First-principles data

Compound  Space group  System  Functional  Remark  CBM effective mass [m0]  experiment
LaYAl2O6  R32  -3% biaxial strain in the (10-10) plane  PBEsol  doubtful: the cells may differ in a second way, such as a distortion that only some of them made, so their differences needn't come from the stated change  0.92  -
Ba₃B₂As₄  P2₁2₁2₁, No. 19  -2% (010) biaxial strain  PBEsol  -  0.52  -
zinc-blende CuCl  F-43m  -  PBE  -  0.22  electron mass = 0.41 m_e
ZnSnO₂  P4mm, No. 99  -  LDA  doubtful  0.33  -
Mg₂Cd₄ZnSe₇  R3m, No. 160  uniaxially strained by +2% along [0001]  PBEsol  -  0.09  -
ordered WS₀.₂₅Se₁.₇₅  Pm, No. 6  +1% biaxial strain parallel to (001), zero out-of-plane strain  PBE+D3(BJ)  doubtful  0.49  -
cubic LaAlO₃  Pm3̄m, No. 221  +1.6% (001) biaxial strain  PBEsol+D3(BJ)  -  0.50  -
ordered Cd₀.₅Mg₀.₅Se  P3m1, No. 156  -  optB88-vdW  -  0.13  -
Li₂SnTeO₆  R3, No. 146  -  revTPSS  -  0.44  -
ordered Mg₀.₅Cd₀.₅Te  P3m1, No. 156  -  PBE  -  0.11  -
Cs2HBr  P4/mmm  -  revPBE  -  0.40  -
AgPO₃  R3m, No. 160  -  PBEsol+D3  -  0.43  -